Crystal & Symmetry & Theory & Formation energy [eV per atom] \\
\hline
orthorhombic EuAtBr & Pnma, no. 62 & r²SCAN+rVV10 & -1.98 \\